The (Mg(Al) + Zn(Al)) complex in wurtzite aluminum nitride [P63mc, hexagonal] (charge 0, spin 1, about Cs symmetry, nucleus: Al with 4 N at 1.84 to 1.92 Å, 3.84 Å from the atom with the most spin, mean of 2 alike) was studied in r²SCAN on HSE06 geometries (remark: the isotropic part lacks core polarization), where its a_iso(²⁷Al) equals -10.8 MHz and its b(²⁷Al) = (A∥ − A_iso)/2 equals 0.39 MHz.